Calculations on Sr2CoB2O6 (C2/m) (+3% biaxial strain in the (001) plane, other dimensions held) with r2SCAN yield a largest spin moment on one atom of 2.707 μB.
Calculations on NpPt (Cmcm) ((001)-plane biaxial strain: +1%) with HSE06 yield a theoretical band gap of 0.0 eV.
With r2SCAN, we obtain for L12 TiPd3 ((111)-plane biaxial strain: -3%) a theoretical band gap of 0.0 eV.
With PBEsol, we obtain for La2CoO4 (Cmce) (FM ordering) an energy of formation of -2.7 eV per atom.
With r2SCAN, we obtain for IrAgCu2Al4 (P3m1) (-1.6% uniaxial strain parallel to [0001]) a mean transverse strain of 0.327 %.
With HISS, we obtain for Cu3CS4 (I-42m) (+1% uniaxial strain along [001], other dimensions held) an energy relative to the unstrained cell of 0.687 meV/atom and a uniaxial stress, positive in tension of 1.296 GPa.
With MACE-MPA-0 (machine-learned potential), we obtain for RhCu3Al3 (R3m) a bulk modulus of 117 GPa.
With PBEsol+DMFT, we obtain for TaNbVN3 (P3m1) (+0.5% biaxial strain in the (0001) plane) a largest lasting moment of a d shell in the paramagnet of 0.088 μB, a largest instantaneous moment of a d shell of 1.687 μB and a mass enhancement of the quasiparticles of 1.139.